Calculated properties

r2SCAN+rVV10 gives 1L AlInTe3 (α-In2Se3 prototype, bottom→top Te-Al-Te-In-Te) (homogeneous switching, fixed lattice constants, start: fourfold cation beneath, sixfold above, s = all-atom path length, polar state with fourfold cation beneath) (remark: not checked against measurements) an electrostatic potential step at s = 5.06 Å (vacuum above minus below) of 1.18 V.